* 4H-silicon carbide, fluorine–titanium complex (F_C–Ti_Si), in its lowest form at each charge: DD-r²SCAN (remark: not checked against measurements) lowest principal value of the elastic dipole (positive if it expands the crystal) (charge +3, Fermi level at the valence band top) 0.2 eV, middle principal value of the elastic dipole (positive if it expands the crystal) (charge +3, Fermi level at the valence band top) 16.0 eV, highest principal value of the elastic dipole (positive if it expands the crystal) (charge +3, Fermi level at the valence band top) 18.5 eV
* IGZO (P2/m, no. 10), lithium–nitrogen complex (Li_Zn–N_O), with its cations ordered, on the O site with 2 Ga + 2 Zn neighbours at a mean 1.99 Å, net spin 1 μB at charge +3 and 2 μB at charge +2, in a metastable form at charge +2: HISS (remark: one charge is never the lowest (negative U); such values missed their lab check) relaxation energy (charge +3, from the geometry of charge +2) 1.65 eV, Huang Rhys factor (charge +3, from the geometry of charge +2) 57, effective phonon energy (charge +3, along the +3/+2 configuration coordinate) 26 meV, effective phonon energy (charge +2, along the +3/+2 configuration coordinate) 27 meV, emission width at 0 K (hole capture at charge +2) 0.54 eV
* the gas-phase protolysis WCl2F3 + HF → WClF4 + HCl: ωB97M-V//ωB97X-D3(BJ) (remark: this method missed its lab check on activation energies; the saddle lies below the separated products; strong spin-orbit coupling is left out) activation enthalpy at 298 K (from separated reactants, doublet path) -23.7 kJ/mol
* N vacancy near the heterointerface of Al0.5Ga0.5N grown pseudomorphically on GaN(0001), 4.1 Å into the Al0.5Ga0.5N from interface 2, the N face, (000-1), of GaN against Al0.5Ga0.5N, at a site bonded to 2 Al + 2 Ga: HSE (remark: one site in one model) net spin moment (charge state +3) 0.00 μB, shortest distance across the vacancy, Al-Ga (charge state +3) 3.98 Å
* a-In–Ga–Zn–O with cation ratio In:Ga:Zn = 5:1:3, In atom (with a share of the trapped electrons; neighbours O at 2.13, 2.17, 2.31 and 2.51 Å; nearest metal In at 2.84 Å; 1.59 Å from the defect) at an O vacancy holding one H (charge -1; as H on metal; the missing O was bonded to 2 In and 2 Zn; nearest metals In at 1.6 Å, In at 2.0 Å, Zn at 2.1 Å, Zn at 3.2 Å and Zn at 3.5 Å): LAK ΔSCF on r²SCAN geometries (remark: not checked against measurements; a learned potential made the glass; metals trap two of the electrons, and in HSE06 such forms are almost never as stable as charge +1; without the cell's charged background, about 0.2 eV higher per unit of positive charge) core-level In 3d binding-energy shift (relative to its element's mean in the defect-free film) 0.02 eV
* tungsten semicarbide (P-31m, no. 162), vacancy-mediated zinc diffusion, on W's site, paired with a vacancy of W: r²SCAN (remark: not checked against measurements; activation energies built on it missed their lab check) migration barrier (along [001]) 2.92 eV, upper bound on the migration barrier (in all three dimensions) 3.33 eV, top of the highest hop in which the guest moves (above the lowest guest-vacancy pair) 2.44 eV
* amorphous Si40C44H60 (SiC:H, [H] = 42 at.%), reaction Si-C + HBr → Si-Br + H-C of one molecule with one Si-C bond, at one 1.88 Å bond picked as typical, with the attacked Si bonded to 4 C, and the leaving C to 2 H and 2 Si at angles of 107°, 108° and 111° to the bond: rev-vdW-DF2 on r²SCAN+rVV10 geometries (remark: barely checked against measurements; the glass is a bond-switching model; probably about 0.2 eV too low, to judge by coupled cluster on molecules; a higher saddle may lie on the way) transition-state energy (relative to the free gas and the empty glass) 1.95 eV, activation barrier (from the molecule's lowest state beside the bond) 2.22 eV
* gas-phase protonolysis RuOF4 + HN(CH3)2 → RuO(N(CH3)2)F3 + HF: PW6B95-D3(BJ)//ωB97X-D3(BJ) (remark: the same calculation in ωB97M-V missed its lab check on transition metals' reaction enthalpies) reaction enthalpy at 298 K -112.3 kJ/mol
* amorphous In-Ga-Zn oxide (In:Ga:Zn = 4:1:1), O atom (bonded to 2 In and 1 Ga; 2.85 Å from the defect) at an O vacancy with one H 4.0 Å away (charge -1; as H on metal; the missing O was bonded to 4 In; the metals nearest to the vacant site are In at 1.7 Å, In at 1.9 Å, In at 2.0 Å, Zn at 3.7 Å and Ga at 3.8 Å): HSE06 on r²SCAN geometries (remark: such values missed their lab check; a learned potential made the glass; metals trap two of the electrons, and in HSE06 such forms are almost never as stable as charge +1) quadrupole coupling C_Q of ¹⁷O 6.06 MHz
* aqueous-phase scission of the germanium–oxygen bond in Ge(OH)3-OGe(OH)3 (a molecular model for GeO2) by the OH⁻ ion, 2 further explicit waters, etchant at 1 mol/L, associative path: LC-ωPBE-D3(BJ)/SMD//B3LYP-D4 (remark: this method missed its lab check; the change with temperature is unreliable) log10 of the Eyring rate per bond in s⁻¹ (80 °C, 1 mol/L of etchant) 8.1
* InAl7N8 (Cm), Ba on In's site, an ordered alloy: HSE (remark: a charge may not be stable; the host's gap may be too narrow; not checked against measurements) transition level above valence band (+3/+1) 0.08 eV, transition level below conduction band (+3/+1) 4.46 eV
* a-In–Ga–Zn–O with cation ratio In:Ga:Zn = 2:1:3, In atom (bonded to 6 O; 3.58 Å from the defect) at interstitial H (charge -1; as H on metal; nearest metals In at 1.9 Å, In at 2.0 Å, In at 3.0 Å, Zn at 3.5 Å and Zn at 3.6 Å): r²SCAN (remark: not checked against measurements; a learned potential made the glass; usually not the lowest form at this charge; includes a lasting rearrangement of the glass; without the cell's charged background, about 0.2 eV higher per unit of positive charge; with the core hole its sign may differ) initial-state In 1s binding-energy shift (relative to its element's mean in the defect-free film) 0.03 eV, initial-state In 1s binding-energy shift (relative to the same atom without the defect) 0.06 eV
* diffusion of the interstitial C along the coincidence interface of C54 TiSi2(001) with bcc Ta(110), matched at 6:15 surface cells, rotated by 10.7°, Ta strained by 1.6% and 0.2%, with a the shortest axis and c the longest: RPBE (remark: the same calculation in r2SCAN missed its lab check; an idealized interface; the defect probably lies lower away from the interface) segregation energy from the same defect in bulk TiSi2 (negative if bound) -3.13 eV
* SiO2/Si(001) (model 3), Si atom (bonded to 1 H at 1.48 Å and 3 Si at 2.32 to 2.33 Å; bonded to the added H; 2.1 Å into the Si from the interface) at a Si vacancy with added 2 H (charge -1; spin moment 1 μB; 3.4 Å into the Si from the interface) in a stack: PBEsol ΔSCF on HSE06 geometries (remark: atoms' shifts narrowly missed their lab check; one small model of the interface; the mean of any spin-split line; the frozen core made Si's shifts 12% too large in test molecules) core-level Si 2p binding-energy shift (relative to the same atom without the defect) -0.36 eV
* O out-diffusion at the Si/Ti-terminated Ti5Si3(0001) surface, the most weakly bound atom of an adsorbed layer of 4.2 O atoms/nm² (2 per cell), with the others left on the surface, from its most stable site up to 2.15 Å deep to that on the surface: rev-vdW-DF2 + harmonic transition-state theory (remark: not checked against measurements; the saddle leads to a state with another adatom moved) log10 of the rate constant in s⁻¹ (200 °C) -15.9, log10 of the rate constant in s⁻¹ (300 °C) -10.9, log10 of the rate constant in s⁻¹ (400 °C) -7.3
* gaseous Cu(allyl), name: (allyl)copper: binary-encounter-Bethe (BEB) theory on G0W0 levels//ωB97X-D3(BJ) (remark: not checked against measurements) electron-impact ionization rate coefficient (Maxwellian electrons, kT = 2 eV) 6.3e-16 m³/s, electron-impact ionization rate coefficient (Maxwellian electrons, kT = 3 eV) 3.8e-15 m³/s, electron-impact ionization rate coefficient (Maxwellian electrons, kT = 5 eV) 2e-14 m³/s, electron-impact ionization rate coefficient (Maxwellian electrons, kT = 10 eV) 9.1e-14 m³/s
* fluorinated (0001)-oriented alpha-phase Al2O3, fluorine areal density 15.3×10¹⁴ cm⁻², ligand transfer F* + Al(CH3)3 → CH3* + AlF(CH3)2, which hands CH3 to a top Al atom (originally bonded to 3 O and 3 F; already with 1 CH3 in place of as many F), 1.37 nm² cell: ωB97M-V//r²SCAN+rVV10 (remark: r2SCAN+rVV10 missed its lab check on barriers; a surface atom is also pulled from its site; other bonds change too) activation barrier (from the adsorbed state) 2.03 eV, transition-state energy (relative to the separated reactants) 1.55 eV, reverse barrier (from the adsorbed products) 1.31 eV
* H:Si0.5Ge0.5(100)-2×1 with one terminal H on each of the two atoms of every dimer, recoil ejection of GeH from the surface, kick along the outward normal to the group GeH as a whole, which has 3 Ge-Si bonds to the surface and whose Ge lies 1.49 Å below the highest atom, 1.22 nm² cell at 0 K, one trajectory after a recoil of 9.832 eV: r²SCAN molecular dynamics rise of the GeH (at 113.13 fs) 3.51 Å, rise of the GeH (at 141.83 fs) 4.01 Å, rise of the GeH (at 176.63 fs) 4.51 Å
* monoclinic hafnium dioxide, indium–zirconium complex (In_Hf–Zr_Hf), charge -1, atom: Zr with 7 O at 2.01 to 2.28 Å, part of the defect: HSE06 ΔSCF on r²SCAN geometries (remark: such values missed their lab check, which had only other elements) core-level Zr 3d binding-energy shift (relative to Zr on Hf's site at charge 0) -0.29 eV
* α-quartz SiO2 (P3221), Ga on Si's site next to interstitial Na, charge +1, spin 1/2, about C1 symmetry, nucleus: O with 2 Si at 1.59 to 1.62 Å, 2.61 Å from the atom with the most spin: PBEsol on HSE06 geometries (remark: HSE06, which gave the structure, may spread the hole too far) isotropic ¹⁷O hyperfine coupling a -0.20 MHz, axial ¹⁷O hyperfine coupling b (A∥ = a + 2b) -6.98 MHz, quadrupole coupling eQVzz/h of ¹⁷O -4.86 MHz, net spin on the atom (in its Voronoi cell) 0.041 electrons
* In diffusion along the coincidence interface of Cu(111) with N-terminated WC-type TaN(0001), matched at 4:3 surface cells, rotated by 30°, TaN strained by -0.6% and -0.6%: r²SCAN (remark: this method missed its lab check; an idealized interface) segregation energy from its most stable site in bulk Cu (negative if bound) 0.01 eV
* hydroxylated β-Ga2O3(010), with 5.8 terminal OH and 5.8 bridging OH per nm², reaction O-SnMe(NMe2)2* + H2O → O-SnMe(NMe2)(OH)* + HNMe2 (co-reactant's ligand exchange; following O-H* + SnMe(NMe2)3 → O-SnMe(NMe2)2* + HNMe2; the grafted Sn is bonded to one O and one OH of the surface), 1.37 nm² cell: HSE06-D3(BJ)//r²SCAN+rVV10 (remark: r2SCAN+rVV10 missed its lab check on barriers; a higher saddle may lie on the way; the barrier may be largely the molecule's release from another site) activation barrier (from the adsorbed state) 0.82 eV, transition-state energy (relative to the separated reactants) 0.08 eV, reverse barrier (from the adsorbed products) 0.61 eV
* SiHCl3 adsorbed on Ni/Si-terminated NiSi(111) precovered with 1.7 CH2CHCH2 per nm², 1.16 nm² cell: rev-vdW-DF2 longest Cl-Si bond length within the adsorbate 2.05 Å, Si-H bond length within the adsorbate 1.48 Å
* (CH3)2NNH2(ads) → N(CH3)2(ads) + NH2(ads) on O-covered Ru(0001), initial O coverage 9.8 atoms nm⁻², 1.02 nm² cell: RPBE//rev-vdW-DF2 (remark: any barrier to entering the layer is left out) energy of the transition state relative to the gas-phase reactant 0.28 eV
* AlH(CH3)2* dissociation to AlH(CH3)* and CH3* on Al–Ir-terminated IrAl(110) with an adlayer of 3.9 Al atoms nm⁻², 1.02 nm² cell: optB88-vdW//rev-vdW-DF2 (remark: the same calculation in rev-vdW-DF2 missed its lab check on clean surfaces' barriers; the clean surface was searched harder than the layer; the saddle is mainly another motion than the bond's breaking) energy of the transition state less that on the clean surface, both relative to the gas 1.26 eV
* p(2×2) asymmetric-dimer phase of bare Ge(100), band of the N-C stretch of CH2 bonded to C and N (2 modes per cell) at the reacting site after the step Hf(NEtMe)4 → Hf(NEtMe)3* + NEtMe*, 1.3 nm² cell: rev-vdW-DF2 (remark: the product may have lower forms) harmonic wavenumber (intensity-weighted mean) 819 cm-1
* ordered Hf0.5Zr0.5O2 (Pc, no. 7), yttrium–vacancy complex (Y_Hf–Vac_O), polar orthorhombic phase, Hf and Zr in alternate (001) planes, charge 0, spin 1/2, on the O site with 2 Hf and 1 Zr at a mean 2.11 Å, about C1 symmetry, nucleus: O with 1 Hf at 2.00 Å, 1 Zr at 2.12 Å and 1 Y at 2.24 Å, 3.17 Å from the atom with the most spin: HSE isotropic ¹⁷O hyperfine coupling a -8.13 MHz, axial ¹⁷O hyperfine coupling b (A∥ = a + 2b) -2.01 MHz, quadrupole coupling eQVzz/h of ¹⁷O -1.25 MHz, field-gradient asymmetry η 0.10, net spin on the atom (in its Voronoi cell) 0.031 electrons, net s spin on the atom (in its PAW sphere) 0.001 electrons
* O-doped wurtzite Al0.75Sc0.25N with O on 6.25% of anion sites and charge-compensating vacancies on 2.08% of cation sites, (0001) film at 0% biaxial strain, one quasi-random Al35Sc12N45O3 cell, uniform polarization reversal through the layered hexagonal structure: GGA-PBEsol (remark: not checked against measurements) switching barrier 241.8 meV per formula unit, energy of the reversed state relative to the start, with the dopants left in place 9.2 meV per formula unit
* amorphous In-Zn-O with In:Zn = 1:3, O atom (of a hydroxyl; neighbours Zn at 1.97 Å (which has 4 O), Zn at 2.07 Å (4 O), In at 2.27 Å (5 O); H at 0.969 Å; 0.97 Å from the defect) at interstitial H (charge +1; as a hydroxyl; nearest metals Zn at 2.4 Å, Zn at 2.5 Å, Zn at 2.7 Å, In at 2.8 Å and Zn at 3.0 Å), 1 eV broadening, energy scale calibrated to ZnO's measured peak: r²SCAN with half a core hole (remark: such values missed their lab check; a learned potential made the glass) onset of the O K-edge absorption (where the cross-section reaches 0.25 Mb) 534.01 eV, centroid of the O K-edge absorption (over 528 to 548 eV) 540.07 eV, peak energy of the O K-edge absorption (1st of 3 peaks) 536.1 eV, peak energy of the O K-edge absorption (2nd of 3 peaks) 538.6 eV, peak energy of the O K-edge absorption (3rd of 3 peaks) 544.7 eV
* interstitial H in amorphous In-W oxide (In:W = 14:1): DD-PBE0 (remark: a learned potential made the glass; not checked against measurements; leaves out levels buried in the valence band; some of its traps are shallow in r2SCAN, and may ionise in a larger cell) standard deviation over sites of the filled Kohn-Sham defect level (charge -1, as a hydroxyl beside two trapped electrons) 0.37 eV
* MgZn7Se8 (F-43m), interstitial W, an ordered alloy: DD-RSH-CAM (remark: a lower state may be missing; this method missed its lab check on levels) zero phonon line (electron capture at charge +3) 1.94 eV, relaxation energy (electron capture at charge +3) 0.30 eV, mean phonon energy (electron capture at charge +3) 23 meV, lower bound on the Huang Rhys factor (electron capture at charge +3) 13.1, classical barrier to nonradiative capture (electron capture at charge +3) 2.20 eV, emission peak if radiative (electron capture at charge +3) 1.64 eV
* layered hexagonal AlN co-doped with 4.17 cat% Zn and 4.17 cat% Sn, held flat, stress-free, one quasi-random Al44Zn2Sn2N48 cell: r²SCAN+rVV10 (remark: not checked against measurements) lattice constant a 3.308 Å, lattice constant c 4.205 Å